* AlIn3Ga2Te6 in Cm: SCAN (remark: doubtful: it includes the strain energy of another functional's geometry) formation energy referenced to the C2/m phases of In$_{2}$GaTe$_{3}$ and Al$_{2}$GaTe$_{3}$ -2.602 meV atom⁻¹